B2GP-PLYP-D3(BJ)//ωB97X-D3(BJ) gives gas-phase decomplexation of pyridine from NbCl5(py) (py: pyridine) (remark: not checked against measurements) a bond dissociation energy (BDE) at 0 K of 1.26 eV.
transition-state theory with Eckart tunneling on ωB97M-V//ωB97X-D3(BJ) gives the gas-phase oxidative addition IrH(CO)3 + Si2H6 → IrH(SiH3)2(CO)3 (remark: this method missed its lab check on rates; may be far slower at low pressure) a log10(k_∞/k_coll) at 100 °C of -7.4, a log10(k_∞/k_coll) at 200 °C of -6.9, a log10(k_∞/k_coll) at 300 °C of -6.6 and a log10(k_∞/k_coll) at 400 °C of -6.4.
HSE06 on r2SCAN geometries predicts that GaAlAs2 (P-4m2) with Mg on 12.5% of the Al sites (1.4×10²¹ cm⁻³) (ordered alloy, periodic array of neutral dopants, at the undoped r2SCAN lattice, no spin-orbit coupling) (remark: not checked against measurements) has a number of free holes per dopant atom of 1 and a computed undoped band-gap energy E_g0 of 1.824 eV.
DFT (PBEsol) gives W(S) Σ3 (111)/[1-10] symmetric tilt grain boundary, bcc W host with S at the boundary (area per solute atom of 0.70 nm²) (remark: only its sign in r2SCAN was checked against measurements) a Rice-Wang strengthening energy per solute atom (positive = strengthening, negative = embrittling), solute in its most stable site on either fracture surface of -1.91 eV.
DFT (PBEsol) gives the band of the antisymmetric C-H stretch of CH3 bonded to Si (6 modes per cell) at the reacting site before the step O-SiMe3* + MgCp2 → O-Mg(C5H5)* + Si(C5H5)Me3 (earlier: SiMe3(NMe2) binds at O-H and loses NMe2 as HNMe2) on α-cristobalite SiO2(101) with 4.9 single silanols per nm² (1.6 nm² cell) (remark: not checked against measurements; rough, from few k-points) an I_IR per cell (in-plane, x + y) of 15 km/mol.
transition-state theory on HSE06-D3(BJ)//r2SCAN+rVV10 predicts that the reaction OH* + H2O2 → OOH* + H2O (surface group's replacement) on bixbyite-structure In2O3(111) surface hydroxylated with 3.4 bridge-bonded OH per nm² (periodic surface cell, 1.78 nm²) (remark: not checked against measurements; a higher saddle may lie on the way; the barrier may be largely the molecule's release from another site; the products lie above the transition state; the saddle may be that of another motion; this method's largest rise lies between other states) has a log10 k_ads→TS (k in s⁻¹) at 100 °C of 8.7, a log10 k_ads→TS (k in s⁻¹) at 200 °C of 9.7, a log10 k_ads→TS (k in s⁻¹) at 300 °C of 10.3 and a log10 k_ads→TS (k in s⁻¹) at 400 °C of 10.8.
PBEsol on HSE06 geometries predicts that an O–Si defect pair (O_C–Si_C) in 4H-SiC (4H polytype, charge +1, spin 1/2, on the hexagonal site of C and the quasi-cubic site of C, about Cs symmetry, nucleus: Si with 4 C at 1.86 to 1.90 Å, 3.1 Å from the atom with the most spin, mean of 2 alike) (remark: this charge is never the stable one) has an integrated spin magnetization in the atom's Voronoi volume of 0.010 electrons.
HSE06-D3(BJ)//r2SCAN+rVV10 predicts that the etch reaction LaF3(s) + 2 NH3(g) → LaF(NH2)2(g) + 2 HF(g) of bulk LaF3 (P-3c1) (remark: only r2SCAN+rVV10 has a lab check's verdict) has an overall reaction energy per atom removed of 7.40 eV.
PBEsol on HSE06 geometries predicts that a C–Ga defect pair (C_Al–Ga_Al) in corundum (Al2O3) (charge 0, spin 1/2, about C1 symmetry, nucleus: O with 1 C at 1.39 Å and 3 Al at 1.96 to 2.17 Å, 1.39 Å from the atom with the most spin) (remark: this charge is never the stable one) has an isotropic ¹⁷O HFCC of -10.4 MHz, an anisotropic ¹⁷O hyperfine coupling constant b (A∥ = a + 2b) of -13.4 MHz, an electric quadrupole interaction constant eQV_zz/h of O-17 of -8.49 MHz and an integrated spin magnetization in the atom's Voronoi volume of 0.073 electrons.
DFT (PBEsol) predicts that Hf0.5Zr0.5O2 in the tetragonal P42/nmc phase with 12.5% titanium substitution on the cation sublattice (lattice-matched to the polar phase's (111) plane under -2% biaxial strain, own minimum-energy orientation, cation disorder from a single Hf14Zr14Ti4O64 SQS) (remark: the same calculation in r2SCAN+rVV10 missed its lab check; the tetragonal cell is distorted, and is tetragonal only on average; linear only in small fields) has an ε_r^S (static, mean) of 41.0, an out-of-plane static permittivity at fixed strain, fourfold axis about 55° from the film normal of 46.5, a smallest principal component of the clamped static dielectric tensor of 20.8, an intermediate principal static dielectric constant at constant strain of 44.0 and a largest principal low-frequency dielectric constant, clamped (fixed strain) of 58.3.
HSE06 ΔSCF on r2SCAN geometries gives a N–Y defect pair (N_O–Y_Hf) in ordered Hf0.5Zr0.5O2 (Pc) (polar orthorhombic phase, Hf and Zr in alternate (001) planes, charge +2, on the O site with 2 Zr at 2.04 to 2.16 Å and 1 Hf at 2.13 Å, atom: Zr with 6 O at 2.09 to 2.24 Å and 1 N at 2.28 Å, 2.2 Å from the defect) (remark: such values missed their lab check, which had only other elements) a Zr 3d core-level binding energy shift from the defect-free crystal of 0.20 eV.
rev-vdW-DF2 gives an ordered monolayer of the sulfonic acid C18H38O3S (R-SO3H → RSO3* + ½ H2, R = octadecyl) on clean Ag(111) single-crystal surface (3.97 molecules/nm², 2 per cell) (remark: this kind of calculation missed its lab check; such tilts were far too large) an average tilt of the tails away from the perpendicular to the surface of 48 °.
a mean-field microkinetic model on rev-vdW-DF2 (worse than guessing on published processes) gives thermal (non-plasma) ALD of nickel on Ni(111): Ni(Me-amd)2 followed by (CH3)3CNH2 (doses: 10 Pa for 2 s then 100 Pa for 10 s, with 5 s purges, Me-amd: N,N'-dimethylacetamidinate) (remark: this model missed its lab check; the model has no sink for the precursor's carbon, so any that stays limits growth; no growth of Ni, with solid C favoured; that may be false, as this functional puts deposition too far uphill) a net GPC (Ni, 100 °C) of 0.00 atoms/nm², a net GPC (Ni, 200 °C) of 0.00 atoms/nm², a net GPC (Ni, 300 °C) of 0.00 atoms/nm² and a net GPC (Ni, 400 °C) of 0.00 atoms/nm².
ωB97M-V/SMD//B3LYP-D4 gives the aqueous cleavage of the Si-Ge bond of Si(GeH3)3-GeH3 (a cluster model of SiGe) by water (helped by H3PO4) (3 further explicit waters, etchant at 1 mol/L, direct path with no adduct) (remark: this method missed its lab check; rough, as its top isn't a saddle; ωB97M-V's barriers for Ge and SiGe are far above those from measured etch rates) a gas-phase electronic contribution to the activation free energy at 25 °C of 139.6 kJ mol⁻¹, an implicit-solvent correction to the activation free energy at 25 °C of -54.7 kJ mol⁻¹, a zero-point component ΔE_ZPE of the Gibbs activation energy at 25 °C of -3.4 kJ mol⁻¹, a thermal enthalpy contribution to the Gibbs free energy of activation at 25 °C of 0.4 kJ mol⁻¹ and a −TΔS‡ at 25 °C of 57.3 kJ mol⁻¹.
hybrid DFT (HSE06) gives a Be–vacancy defect pair (Be_Ga–Vac_Ga) in beta-Ga2O3 (C2/m) (charge -1, spin 1/2, on the Ga site with 4 O at a mean 1.84 Å and the Ga site with 6 O at a mean 2.00 Å, about C1 symmetry, nucleus: Ga with 6 O at 1.89 to 2.20 Å, 2.2 Å from the atom with the most spin) (remark: this charge is never the stable one; the ground state is unsure; the isotropic part lacks core polarization) a ⁶⁹Ga isotropic hyperfine coupling of -18.5 MHz and a ⁶⁹Ga anisotropic hyperfine parameter b (A∥ = a + 2b) of 1.29 MHz.
harmonic transition-state theory on RPBE//rev-vdW-DF2 predicts that the reaction AlH(CH3)2* → Al(CH3)2* + H* on Al/Ni-terminated NiAl(110) precovered with 2.4 (Cp) per nm² (1.64 nm² cell) (remark: the layer rearranges into a higher form than its reference, and a lower one may exist; the search may have missed a lower arrangement of the layer; any barrier to entering the layer is left out) has a common logarithm of the reaction probability per surface collision from the gas phase at 300 °C, layer blocking not included of -1.5.
r2SCAN+rVV10 gives a gain peak (mostly the Si-H stretch of SiH2 bonded to Cl and Ge; the higher in wavenumber of 2 such) in the infrared difference spectrum (after less before, reacting groups only, field normal to the surface, 20 cm-1 line width) of the step SiH3Cl(g) → SiH2Cl* + H* (at the two atoms of one dimer (bare Si and bare Ge)) on clean Si(001)-(2×1) surface (supercell cross-section 2.4 nm²) (remark: not checked against measurements; the product may have lower forms) an IR intensity gain per cell, expressed as a single line of equal peak height of 24 km/mol.
r2SCAN on HSE06 geometries gives a Ta–H defect pair (Ta_Hf–H_i) in monoclinic HfO2 (charge -1, spin 1/2, about C1 symmetry, nucleus: O with 3 Hf at 2.08 to 2.24 Å, 1 H at 2.16 Å and 1 Ta at 2.17 Å, 2.17 Å from the atom with the most spin) an electric quadrupole interaction constant eQV_zz/h of O-17 of -1.40 MHz and an integrated spin magnetization in the atom's Voronoi volume of 0.032 electrons.
DFT (r2SCAN) gives substitutional Cu_Al at the coincidence boundary between NiAl (110) and N-terminated wz-AlN (000-1) (energetically preferred site, 0.93 nm² of interface per solute atom, 8:11 surface cells matched at 12.4°, mismatch strain of 3.7% and -2.7% taken up by AlN) (remark: an idealized interface, with no sites tried inside the AlN) a r_min(Cu–Ni) measured from the solute of 2.37 angstrom, a r_min(Cu–Al) measured from the solute of 2.40 angstrom, a Bader partial charge of the Cu impurity atom of -0.43 e and a site volume of the Cu solute from Voronoi tessellation of 13.4 Å^3.
LAK ΔSCF on r2SCAN geometries gives an N atom (bonded to 5 Ta at 2.02 to 2.32 Å; 2.3 Å from the defect's centre; 1.4 Å into the electrode from the electrode's outer plane) at interstitial O (3.2 Å into the electrode from the electrode's outer plane) in a stack of TaN(001)/a-HfO2/TaN(001) stack with 4.8 extra O atoms per nm² (remark: atoms' shifts narrowly missed their lab check; one small model of the interface; the stack has a lower, rebuilt form; includes a wider rearrangement of the stack) a N 1s BE shift vs. the same atom without the defect of -1.22 eV.
DFT (r2SCAN) gives the nearest metal to an H on metal at interstitial H (charge -1) in non-crystalline In–Ga–Zn oxide with [In]:[Ga]:[Zn] = 2:1:2 (remark: such values missed their lab check; a learned potential made the glass; some sites include a lasting rearrangement of the glass; most sites probably have a lower form) a site-averaged magnitude of the ⁷¹Ga NMR quadrupolar coupling C_Q (5 such Ga sites) of 16.1 MHz, a ⁷¹Ga nuclear quadrupole coupling constant C_Q (smallest absolute value, 5 sites with Ga in that position) of 10.0 MHz, a maximum absolute ⁷¹Ga quadrupolar coupling constant C_Q among 5 sites where that atom is Ga of 22.7 MHz and a SD (1σ) of absolute ⁷¹Ga C_Q values (5 Ga sites) of 5.8 MHz.
r2SCAN+rVV10 predicts that one Cd atom on free-standing monolayer 1T-ZrS2 with one S vacancy in the upper face (where it lands from above) (remark: the spin state depends on the k-mesh) has a Hirshfeld magnetic moment of Cd of 0.00 μ_B and a total magnetic moment of 2 μ_B.
r2SCAN+rVV10 gives a single Sb adatom on bare β-Si3N4(0001) (remark: the surface is metastable, as it has a lower form) a nearest-neighbor N distance at the lowest-energy site of 2.10 angstrom, a h_ad at the global-minimum site (zero at the clean surface's outermost atom) of 1.03 angstrom, a Bader partial charge at the energetically preferred site of 0.90 e and a magnitude of the adatom's Hirshfeld magnetic moment (spin only) at the lowest-energy site of 0.04 μ_B.
LAK on r2SCAN geometries gives an O atom (neighbours Ga at 1.86 Å (which has 3 O), Ga at 1.88 Å (5 O), Ga at 1.96 Å (5 O); 3.44 Å from the defect) at an O vacancy holding one H (charge 0; as H on metal; the missing O was bonded to 3 Ga and 1 Zn; nearest metals Ga at 1.6 Å, Ga at 1.9 Å, Ga at 2.0 Å, Zn at 2.6 Å and Ga at 3.5 Å) in amorphous Ga-Zn oxide (Ga:Zn = 5:1) (remark: a learned potential made the glass; this form is never the stable one in HSE06) an integrated s spin density within the atom's PAW sphere of 0.007 electrons and a p-orbital spin population in the atom's PAW sphere of 0.047 electrons.
transition-state theory on HSE06-D3(BJ)//r2SCAN+rVV10 with a ωB97M-V cluster correction gives the reaction Ge2H6(g) → Ge2H5* + H* (dissociative adsorption) at the two atoms of one dimer (bare Ge and bare Ge) on 2×1-reconstructed Ge(001), otherwise Cl-terminated (periodic surface cell, 2.56 nm²) (remark: r2SCAN+rVV10 missed its lab check on barriers) a log10 of the reaction rate per free site in s⁻¹ from the gas at 1 Torr and 300 °C of 2.9, a log10 of the reaction rate per free site in s⁻¹ from the gas at 1 Torr and 400 °C of 2.7, a log10 of the reaction rate per free site in s⁻¹ from the gas at 1 Torr and 500 °C of 2.6, a log10 k_ads→TS (k in s⁻¹) at 300 °C of 6.4, a log10 k_ads→TS (k in s⁻¹) at 400 °C of 7.3 and a log10 k_ads→TS (k in s⁻¹) at 500 °C of 8.0.
DFT (r2SCAN) predicts that interstitial Pd in InAl7N8 (Cm) (an ordered alloy) (remark: the spin is unsure; a lower state may be missing) has a no. of unpaired electrons for defect charge +4 of 0.0, a no. of unpaired electrons for defect charge +3 of 1, a no. of unpaired electrons for defect charge +2 of 2, a no. of unpaired electrons for defect charge +1 of 1, a no. of unpaired electrons for defect charge 0 of 0.0 and a Pd site-projected magnetic moment inside the PAW augmentation sphere, defect charge +3 of 0.47 μ_B.
r2SCAN on HSE06 geometries gives substitutional Ti in C (Fd-3m) (charge +1, spin 1/2, about C1 symmetry, nucleus: C with 4 C at 1.52 to 1.55 Å, 3.86 Å from the atom with the most spin, the higher in isotropic coupling's size of 2 such) (remark: in a test radical the isotropic part was over 25% off the all-electron value) an A_iso(¹³C) of 12.3 MHz and a dipolar ¹³C hyperfine coupling constant T (A∥ = a_iso + 2T) of 3.74 MHz.
r2SCAN + T-matrix and Boltzmann transport gives In-site Ti in wurtzite InN (direction-averaged, defect charge +1, carrier-phonon scattering not included) (remark: this method missed its lab check on dopants that give free carriers; the defect's scattering is probably a little low) a defect concentration for a 10% reduction in lattice thermal conductivity at 300 K of 7.5e+18 per cm³ and a defect concentration for a 50% reduction in lattice thermal conductivity at 300 K of 1.6e+20 per cm³.
TASK gives near-interface C_O plus H in an a-HfO2/a-In3GaZn2O8 stack (6.4 Å from interface 2 on the amorphous In3GaZn2O8 side) (remark: one site in one model; one charge is only metastable; the passivant doesn't stay bonded at the defect; includes a wider rearrangement of the stack; the same calculation in HSE06 missed its lab check) a (+5/+4) charge transition level above the VBM of amorphous In3GaZn2O8 of 3.41 eV.
ωB97M-V/SMD//B3LYP-D4 predicts that the first transition state in the aqueous cleavage of the Si-O bond of SiF3-OH by water (helped by H3PO4) (3 further explicit waters, etchant at 1 mol/L, associative path; at this point: Si-O forms) has a WBI of the Si–O bond to the leaving group of 0.78, a q_IAO(central Si) of 2.06 e, a leaving-oxygen IAO charge of -0.90 e and a Si-O Wiberg bond order (forming bond) of 0.25.
hybrid DFT (HSE06) gives Pca21-phase HfO2 with calcium on 3.12% of its cation sites, 1.56% of its O sites vacant to compensate and a further 1.56% vacant without compensation (fully relaxed (zero stress), one Hf31CaO62 SQS realization, single ferroelectric domain, Voigt axes 1 ∥ long lattice vector and 3 ∥ P counted from fluorite) (remark: not checked against measurements) an elastic stiffness constant C44 of 92 GPa, an elastic stiffness constant C55 of 82 GPa and an elastic stiffness constant C66 of 121 GPa.
RPBE ΔSCF on r2SCAN+rVV10 geometries predicts that a Si atom (bonded to O and 3 C) of intact adsorbed SiMe3(OH) on bare NiSi(010), in the setting Pnma, whose b is the shortest axis (coverage 0.89 per nm²) (remark: not checked against measurements; the thin slab distorts; the surface is metastable, as it has a lower form; the hole is probably overscreened in this small cell) has a core-level Si 2p3/2 binding-energy shift (relative to Si bonded to O and 3 C in gaseous SiMe3(OH), after adding the adsorbate-free surface's work function) of 0.14 eV.